r2SCAN meta-GGA run on Nb3B4 (Immm) (remark: not checked against measurements) finished: areal ballistic conductance for transport normal to the (111) plane = 0.729 ×10¹⁵ S/m², ⟨G/A⟩ in the ballistic limit, averaged over all plane normals = 0.714 ×10¹⁵ S/m²